Ia-3d Y3Al5O12(110) on I4/mmm Bi2O2Se(103) by r2SCAN+rVV10 with HSE06 band edges → valence offset (film less substrate) -1.93 eV, conduction offset (film less substrate) 3.37 eV